{"formula": "cubic NH4BPO4F", "sg": "P213", "case": "holes", "xc": "HSE06 with spin–orbit coupling", "remark": "The holes are so heavy that they may hop rather than move in bands, which the calculation assumes", "thermoelectric power (TEP) at 600 K with doping of 1e+18 per cubic centimetre [μV/K]": 844, "thermoelectric power (TEP) at 600 K with doping of 1e+19 per cubic centimetre [μV/K]": 646, "thermoelectric power (TEP) at 600 K with doping of 1e+20 per cubic centimetre [μV/K]": 447, "thermoelectric power (TEP) at 600 K with doping of 1e+21 per cubic centimetre [μV/K]": 246}
{"formula": "trigonal Cs3As5O9", "sg": "P31m", "case": "holes", "xc": "HSE06 with spin–orbit coupling", "thermoelectric power (TEP) at 600 K with doping of 1e+18 per cubic centimetre [μV/K]": 763, "thermoelectric power (TEP) at 600 K with doping of 1e+19 per cubic centimetre [μV/K]": 564, "thermoelectric power (TEP) at 600 K with doping of 1e+20 per cubic centimetre [μV/K]": 366, "thermoelectric power (TEP) at 600 K with doping of 1e+21 per cubic centimetre [μV/K]": 165}
{"formula": "half-Heusler yttrium palladium bismuthide", "case": "negative charge carriers (e⁻)", "xc": "HSE06 with spin–orbit coupling", "thermoelectric power (TEP) at 600 K with doping of 1e+18 per cubic centimetre [μV/K]": -7, "thermoelectric power (TEP) at 600 K with doping of 1e+19 per cubic centimetre [μV/K]": -71, "thermoelectric power (TEP) at 600 K with doping of 1e+20 per cubic centimetre [μV/K]": -237, "thermoelectric power (TEP) at 600 K with doping of 1e+21 per cubic centimetre [μV/K]": -92}
{"formula": "cubic neodymium aluminate", "case": "holes", "xc": "DFT-HSE06", "thermoelectric power (TEP) at 600 K with doping of 1e+18 per cubic centimetre [μV/K]": 731, "thermoelectric power (TEP) at 600 K with doping of 1e+19 per cubic centimetre [μV/K]": 533, "thermoelectric power (TEP) at 600 K with doping of 1e+20 per cubic centimetre [μV/K]": 337, "thermoelectric power (TEP) at 600 K with doping of 1e+21 per cubic centimetre [μV/K]": 159}
{"formula": "monoclinic BaAgNbS4", "sg": "P21/m", "case": "holes", "xc": "HSE06 with spin–orbit coupling", "thermoelectric power (TEP) at 600 K with doping of 1e+18 per cubic centimetre [μV/K]": 702, "thermoelectric power (TEP) at 600 K with doping of 1e+19 per cubic centimetre [μV/K]": 504, "thermoelectric power (TEP) at 600 K with doping of 1e+20 per cubic centimetre [μV/K]": 310, "thermoelectric power (TEP) at 600 K with doping of 1e+21 per cubic centimetre [μV/K]": 142}
{"formula": "BaCaAl4O8", "sg": "Imm2", "case": "electrons", "xc": "r2SCAN with spin–orbit coupling", "thermoelectric power (TEP) at 600 K with doping of 1e+18 per cubic centimetre [μV/K]": -472, "thermoelectric power (TEP) at 600 K with doping of 1e+19 per cubic centimetre [μV/K]": -277, "thermoelectric power (TEP) at 600 K with doping of 1e+20 per cubic centimetre [μV/K]": -109}
{"formula": "monoclinic Mg3Hf2TiN6", "sg": "C2/m", "case": "holes", "xc": "r2SCAN with spin–orbit coupling", "remark": "The undoped crystal's own electrons and holes change the coefficient by 10 μV/K or more up to 10¹⁸ per cm³ at 900 K, and the second set's often at heavier doping and lower temperature too. Those values hang on the gap, and on giving electrons and holes the same relaxation time. r2SCAN usually makes a gap too narrow. HSE06 gives these bands a gap of 1.73 eV", "thermoelectric power (TEP) at 600 K with doping of 1e+18 per cubic centimetre [μV/K]": 652, "thermoelectric power (TEP) at 600 K with doping of 1e+19 per cubic centimetre [μV/K]": 456, "thermoelectric power (TEP) at 600 K with doping of 1e+20 per cubic centimetre [μV/K]": 273, "thermoelectric power (TEP) at 600 K with doping of 1e+21 per cubic centimetre [μV/K]": 129}
{"formula": "SnSiP3", "sg": "Pnma", "case": "electrons", "xc": "r2SCAN with spin–orbit coupling", "remark": "The undoped crystal's own electrons and holes change the coefficient by 10 μV/K or more up to 10²¹ per cm³ at 300 K, up to 10²¹ at 600 K and up to 10²¹ at 900 K, and the second set's often at heavier doping and lower temperature too. Those values hang on the overlap, and on giving electrons and holes the same relaxation time. r2SCAN can close a real gap. HSE06 gives these bands no gap", "thermoelectric power (TEP) at 600 K with doping of 1e+18 per cubic centimetre [μV/K]": -2, "thermoelectric power (TEP) at 600 K with doping of 1e+19 per cubic centimetre [μV/K]": -2, "thermoelectric power (TEP) at 600 K with doping of 1e+20 per cubic centimetre [μV/K]": -2, "thermoelectric power (TEP) at 600 K with doping of 1e+21 per cubic centimetre [μV/K]": -1}
{"formula": "tetragonal BaAg2O4", "sg": "I41/a", "case": "negative charge carriers (e⁻)", "xc": "r2SCAN with spin–orbit coupling", "remark": "The undoped crystal's own electrons and holes change the coefficient by 10 μV/K or more up to 10¹⁹ per cm³ at 900 K, and the second set's often at heavier doping and lower temperature too. Those values hang on the gap, and on giving electrons and holes the same relaxation time. r2SCAN usually makes a gap too narrow. HSE06 gives these bands a gap of 2.45 eV; The electrons are so heavy that they may hop rather than move in bands, which the calculation assumes", "thermoelectric power (TEP) at 600 K with doping of 1e+18 per cubic centimetre [μV/K]": -838, "thermoelectric power (TEP) at 600 K with doping of 1e+19 per cubic centimetre [μV/K]": -640, "thermoelectric power (TEP) at 600 K with doping of 1e+20 per cubic centimetre [μV/K]": -442, "thermoelectric power (TEP) at 600 K with doping of 1e+21 per cubic centimetre [μV/K]": -245}
{"formula": "trigonal CaIr2P2", "sg": "P3221", "case": "negative charge carriers (e⁻)", "xc": "r2SCAN with spin–orbit coupling", "remark": "The undoped crystal's own electrons and holes change the coefficient by 10 μV/K or more up to 10¹⁸ per cm³ at 300 K, up to 10¹⁹ at 600 K and up to 10²⁰ at 900 K, and the second set's often at heavier doping and lower temperature too. Those values hang on the gap, and on giving electrons and holes the same relaxation time. r2SCAN usually makes a gap too narrow. HSE06 gives these bands a gap of 0.57 eV", "thermoelectric power (TEP) at 600 K with doping of 1e+18 per cubic centimetre [μV/K]": -72, "thermoelectric power (TEP) at 600 K with doping of 1e+19 per cubic centimetre [μV/K]": -209, "thermoelectric power (TEP) at 600 K with doping of 1e+20 per cubic centimetre [μV/K]": -300, "thermoelectric power (TEP) at 600 K with doping of 1e+21 per cubic centimetre [μV/K]": -134}
{"formula": "orthorhombic CaGaO(BO3)", "sg": "Ccc2", "case": "negative charge carriers (e⁻)", "xc": "r2SCAN with spin–orbit coupling", "thermoelectric power (TEP) at 600 K with doping of 1e+18 per cubic centimetre [μV/K]": -499, "thermoelectric power (TEP) at 600 K with doping of 1e+19 per cubic centimetre [μV/K]": -303, "thermoelectric power (TEP) at 600 K with doping of 1e+20 per cubic centimetre [μV/K]": -128}
{"formula": "InF3", "sg": "Pm-3m", "case": "electrons", "xc": "HSE06 with spin–orbit coupling", "thermoelectric power (TEP) at 600 K with doping of 1e+18 per cubic centimetre [μV/K]": -475, "thermoelectric power (TEP) at 600 K with doping of 1e+19 per cubic centimetre [μV/K]": -280, "thermoelectric power (TEP) at 600 K with doping of 1e+20 per cubic centimetre [μV/K]": -110}
{"formula": "tetragonal ordered Sr0.5Ca0.5O", "sg": "P4/mmm", "case": "negative charge carriers (e⁻)", "xc": "r2SCAN with spin–orbit coupling", "thermoelectric power (TEP) at 600 K with doping of 1e+18 per cubic centimetre [μV/K]": -617, "thermoelectric power (TEP) at 600 K with doping of 1e+19 per cubic centimetre [μV/K]": -419, "thermoelectric power (TEP) at 600 K with doping of 1e+20 per cubic centimetre [μV/K]": -227, "thermoelectric power (TEP) at 600 K with doping of 1e+21 per cubic centimetre [μV/K]": -76}
{"formula": "monoclinic AgMgGaSe3", "sg": "Cm", "case": "holes", "xc": "r2SCAN with spin–orbit coupling", "remark": "The undoped crystal's own electrons and holes change the coefficient by 10 μV/K or more up to 10¹⁹ per cm³ at 900 K, and the second set's often at heavier doping and lower temperature too. Those values hang on the gap, and on giving electrons and holes the same relaxation time. r2SCAN usually makes a gap too narrow. HSE06 gives these bands a gap of 1.30 eV", "thermoelectric power (TEP) at 600 K with doping of 1e+18 per cubic centimetre [μV/K]": 651, "thermoelectric power (TEP) at 600 K with doping of 1e+19 per cubic centimetre [μV/K]": 456, "thermoelectric power (TEP) at 600 K with doping of 1e+20 per cubic centimetre [μV/K]": 259, "thermoelectric power (TEP) at 600 K with doping of 1e+21 per cubic centimetre [μV/K]": 79}
{"formula": "Hg3CdSe4", "sg": "Pmn21", "case": "holes", "xc": "r2SCAN with spin–orbit coupling", "remark": "The undoped crystal's own electrons and holes change the coefficient by 10 μV/K or more up to 10¹⁹ per cm³ at 300 K, up to 10²⁰ at 600 K and up to 10²⁰ at 900 K, and the second set's often at heavier doping and lower temperature too. Those values, of which some even have their sign reversed, hang on the gap, and on giving electrons and holes the same relaxation time. r2SCAN can close a real gap. HSE06 gives these bands a gap of 0.21 eV", "thermoelectric power (TEP) at 600 K with doping of 1e+18 per cubic centimetre [μV/K]": -71, "thermoelectric power (TEP) at 600 K with doping of 1e+19 per cubic centimetre [μV/K]": -10, "thermoelectric power (TEP) at 600 K with doping of 1e+20 per cubic centimetre [μV/K]": 185, "thermoelectric power (TEP) at 600 K with doping of 1e+21 per cubic centimetre [μV/K]": 85}
{"formula": "monoclinic Cu2ZrTe2Se", "sg": "C2/m", "case": "holes", "xc": "r2SCAN with spin–orbit coupling", "remark": "The undoped crystal's own electrons and holes change the coefficient by 10 μV/K or more up to 10¹⁸ per cm³ at 300 K, up to 10¹⁹ at 600 K and up to 10²⁰ at 900 K, and the second set's often at heavier doping and lower temperature too. Those values hang on the gap, and on giving electrons and holes the same relaxation time. r2SCAN usually makes a gap too narrow. HSE06 gives these bands a gap of 0.60 eV", "thermoelectric power (TEP) at 600 K with doping of 1e+18 per cubic centimetre [μV/K]": 112, "thermoelectric power (TEP) at 600 K with doping of 1e+19 per cubic centimetre [μV/K]": 224, "thermoelectric power (TEP) at 600 K with doping of 1e+20 per cubic centimetre [μV/K]": 132, "thermoelectric power (TEP) at 600 K with doping of 1e+21 per cubic centimetre [μV/K]": 61}
{"formula": "GaAlP2", "sg": "P-4m2", "case": "electrons", "xc": "HSE06 with spin–orbit coupling", "thermoelectric power (TEP) at 600 K with doping of 1e+18 per cubic centimetre [μV/K]": -599, "thermoelectric power (TEP) at 600 K with doping of 1e+19 per cubic centimetre [μV/K]": -402, "thermoelectric power (TEP) at 600 K with doping of 1e+20 per cubic centimetre [μV/K]": -213, "thermoelectric power (TEP) at 600 K with doping of 1e+21 per cubic centimetre [μV/K]": -79}
{"formula": "trigonal Sr3Hf2TiO9", "sg": "P-3m1", "case": "holes", "xc": "HSE06 with spin–orbit coupling", "thermoelectric power (TEP) at 600 K with doping of 1e+18 per cubic centimetre [μV/K]": 800, "thermoelectric power (TEP) at 600 K with doping of 1e+19 per cubic centimetre [μV/K]": 602, "thermoelectric power (TEP) at 600 K with doping of 1e+20 per cubic centimetre [μV/K]": 404, "thermoelectric power (TEP) at 600 K with doping of 1e+21 per cubic centimetre [μV/K]": 209}
{"formula": "monoclinic BiCdS2Br", "sg": "C2/m", "case": "holes", "xc": "r2SCAN with spin–orbit coupling", "thermoelectric power (TEP) at 600 K with doping of 1e+18 per cubic centimetre [μV/K]": 715, "thermoelectric power (TEP) at 600 K with doping of 1e+19 per cubic centimetre [μV/K]": 518, "thermoelectric power (TEP) at 600 K with doping of 1e+20 per cubic centimetre [μV/K]": 325, "thermoelectric power (TEP) at 600 K with doping of 1e+21 per cubic centimetre [μV/K]": 151}
{"formula": "BaLaGaS4", "sg": "P21/m", "case": "holes", "xc": "HSE06 with spin–orbit coupling", "thermoelectric power (TEP) at 600 K with doping of 1e+18 per cubic centimetre [μV/K]": 616, "thermoelectric power (TEP) at 600 K with doping of 1e+19 per cubic centimetre [μV/K]": 418, "thermoelectric power (TEP) at 600 K with doping of 1e+20 per cubic centimetre [μV/K]": 225, "thermoelectric power (TEP) at 600 K with doping of 1e+21 per cubic centimetre [μV/K]": 61}
{"formula": "rhombohedral ordered Sn0.125Ge0.875Te", "sg": "R3m", "case": "holes", "xc": "r2SCAN with spin–orbit coupling", "remark": "The undoped crystal's own electrons and holes change the coefficient by 10 μV/K or more up to 10¹⁸ per cm³ at 600 K and up to 10¹⁹ at 900 K, and the second set's often at heavier doping and lower temperature too. Those values hang on the gap, and on giving electrons and holes the same relaxation time. r2SCAN usually makes a gap too narrow. HSE06 gives these bands a gap of 0.53 eV", "thermoelectric power (TEP) at 600 K with doping of 1e+18 per cubic centimetre [μV/K]": 307, "thermoelectric power (TEP) at 600 K with doping of 1e+19 per cubic centimetre [μV/K]": 362, "thermoelectric power (TEP) at 600 K with doping of 1e+20 per cubic centimetre [μV/K]": 190, "thermoelectric power (TEP) at 600 K with doping of 1e+21 per cubic centimetre [μV/K]": 48}
{"formula": "trigonal cesium tellurite", "sg": "P321", "case": "negative charge carriers (e⁻)", "xc": "HSE06 with spin–orbit coupling", "thermoelectric power (TEP) at 600 K with doping of 1e+18 per cubic centimetre [μV/K]": -704, "thermoelectric power (TEP) at 600 K with doping of 1e+19 per cubic centimetre [μV/K]": -506, "thermoelectric power (TEP) at 600 K with doping of 1e+20 per cubic centimetre [μV/K]": -310, "thermoelectric power (TEP) at 600 K with doping of 1e+21 per cubic centimetre [μV/K]": -128}
{"formula": "orthorhombic ScNbIr2Sb2", "sg": "Pmn21", "case": "negative charge carriers (e⁻)", "xc": "r2SCAN with spin–orbit coupling", "remark": "The undoped crystal's own electrons and holes change the coefficient by 10 μV/K or more up to 10¹⁸ per cm³ at 600 K and up to 10¹⁹ at 900 K, and the second set's often at heavier doping and lower temperature too. Those values hang on the gap, and on giving electrons and holes the same relaxation time. HSE06 gives these bands a gap of 0.94 eV", "thermoelectric power (TEP) at 600 K with doping of 1e+18 per cubic centimetre [μV/K]": -444, "thermoelectric power (TEP) at 600 K with doping of 1e+19 per cubic centimetre [μV/K]": -392, "thermoelectric power (TEP) at 600 K with doping of 1e+20 per cubic centimetre [μV/K]": -207, "thermoelectric power (TEP) at 600 K with doping of 1e+21 per cubic centimetre [μV/K]": -65}
{"formula": "monoclinic ScTaS4", "sg": "P2/m", "case": "holes", "xc": "r2SCAN with spin–orbit coupling", "remark": "The undoped crystal's own electrons and holes change the coefficient by 10 μV/K or more up to 10¹⁸ per cm³ at 300 K, up to 10¹⁹ at 600 K and up to 10²⁰ at 900 K, and the second set's often at heavier doping and lower temperature too. Those values, of which some even have their sign reversed, hang on the gap, and on giving electrons and holes the same relaxation time. r2SCAN usually makes a gap too narrow. HSE06 gives these bands a gap of 0.70 eV", "thermoelectric power (TEP) at 600 K with doping of 1e+18 per cubic centimetre [μV/K]": -48, "thermoelectric power (TEP) at 600 K with doping of 1e+19 per cubic centimetre [μV/K]": 183, "thermoelectric power (TEP) at 600 K with doping of 1e+20 per cubic centimetre [μV/K]": 249, "thermoelectric power (TEP) at 600 K with doping of 1e+21 per cubic centimetre [μV/K]": 92}
{"formula": "monoclinic Lu(OH)2Cl", "sg": "P21/m", "case": "holes", "xc": "r2SCAN with spin–orbit coupling", "thermoelectric power (TEP) at 600 K with doping of 1e+18 per cubic centimetre [μV/K]": 704, "thermoelectric power (TEP) at 600 K with doping of 1e+19 per cubic centimetre [μV/K]": 506, "thermoelectric power (TEP) at 600 K with doping of 1e+20 per cubic centimetre [μV/K]": 312, "thermoelectric power (TEP) at 600 K with doping of 1e+21 per cubic centimetre [μV/K]": 145}
{"formula": "tetragonal YB2C2", "sg": "P4/mbm", "case": "negative charge carriers (e⁻)", "xc": "r2SCAN with spin–orbit coupling", "remark": "The undoped crystal's own electrons and holes change the coefficient by 10 μV/K or more up to 10²⁰ per cm³ at 300 K, up to 10²¹ at 600 K and up to 10²¹ at 900 K, and the second set's often at heavier doping and lower temperature too. Those values hang on the overlap, and on giving electrons and holes the same relaxation time. r2SCAN can close a real gap. HSE06 gives these bands no gap", "thermoelectric power (TEP) at 600 K with doping of 1e+18 per cubic centimetre [μV/K]": -10, "thermoelectric power (TEP) at 600 K with doping of 1e+19 per cubic centimetre [μV/K]": -10, "thermoelectric power (TEP) at 600 K with doping of 1e+20 per cubic centimetre [μV/K]": -9, "thermoelectric power (TEP) at 600 K with doping of 1e+21 per cubic centimetre [μV/K]": -8}
{"formula": "monoclinic tricalcium tungstate", "sg": "C2/m", "case": "holes", "xc": "HSE06 with spin–orbit coupling", "remark": "The holes are so heavy that they may hop rather than move in bands, which the calculation assumes", "thermoelectric power (TEP) at 600 K with doping of 1e+18 per cubic centimetre [μV/K]": 857, "thermoelectric power (TEP) at 600 K with doping of 1e+19 per cubic centimetre [μV/K]": 659, "thermoelectric power (TEP) at 600 K with doping of 1e+20 per cubic centimetre [μV/K]": 460, "thermoelectric power (TEP) at 600 K with doping of 1e+21 per cubic centimetre [μV/K]": 261}
{"formula": "monoclinic ordered In0.25Ga0.75N", "sg": "Cm", "case": "negative charge carriers (e⁻)", "xc": "r2SCAN with spin–orbit coupling", "thermoelectric power (TEP) at 600 K with doping of 1e+18 per cubic centimetre [μV/K]": -337, "thermoelectric power (TEP) at 600 K with doping of 1e+19 per cubic centimetre [μV/K]": -157, "thermoelectric power (TEP) at 600 K with doping of 1e+20 per cubic centimetre [μV/K]": -49}
{"formula": "WTeO6", "sg": "R-3", "case": "holes", "xc": "r2SCAN with spin–orbit coupling", "thermoelectric power (TEP) at 600 K with doping of 1e+18 per cubic centimetre [μV/K]": 809, "thermoelectric power (TEP) at 600 K with doping of 1e+19 per cubic centimetre [μV/K]": 611, "thermoelectric power (TEP) at 600 K with doping of 1e+20 per cubic centimetre [μV/K]": 412, "thermoelectric power (TEP) at 600 K with doping of 1e+21 per cubic centimetre [μV/K]": 217}
{"formula": "monoclinic Mg3In2F8", "sg": "C2/m", "case": "negative charge carriers (e⁻)", "xc": "r2SCAN with spin–orbit coupling", "thermoelectric power (TEP) at 600 K with doping of 1e+18 per cubic centimetre [μV/K]": -672, "thermoelectric power (TEP) at 600 K with doping of 1e+19 per cubic centimetre [μV/K]": -474, "thermoelectric power (TEP) at 600 K with doping of 1e+20 per cubic centimetre [μV/K]": -279, "thermoelectric power (TEP) at 600 K with doping of 1e+21 per cubic centimetre [μV/K]": -103}
{"formula": "ScInSe3", "sg": "Cmc21", "case": "electrons", "xc": "r2SCAN with spin–orbit coupling", "remark": "The undoped crystal's own electrons and holes change the coefficient by 10 μV/K or more up to 10¹⁸ per cm³ at 900 K, and the second set's often at heavier doping and lower temperature too. Those values hang on the gap, and on giving electrons and holes the same relaxation time. r2SCAN usually makes a gap too narrow. HSE06 gives these bands a gap of 1.29 eV", "thermoelectric power (TEP) at 600 K with doping of 1e+18 per cubic centimetre [μV/K]": -613, "thermoelectric power (TEP) at 600 K with doping of 1e+19 per cubic centimetre [μV/K]": -416, "thermoelectric power (TEP) at 600 K with doping of 1e+20 per cubic centimetre [μV/K]": -218, "thermoelectric power (TEP) at 600 K with doping of 1e+21 per cubic centimetre [μV/K]": -52}
{"formula": "delafossite AgRhO2", "sg": "R-3m", "case": "negative charge carriers (e⁻)", "xc": "HSE06 with spin–orbit coupling", "thermoelectric power (TEP) at 600 K with doping of 1e+18 per cubic centimetre [μV/K]": -658, "thermoelectric power (TEP) at 600 K with doping of 1e+19 per cubic centimetre [μV/K]": -460, "thermoelectric power (TEP) at 600 K with doping of 1e+20 per cubic centimetre [μV/K]": -266, "thermoelectric power (TEP) at 600 K with doping of 1e+21 per cubic centimetre [μV/K]": -101}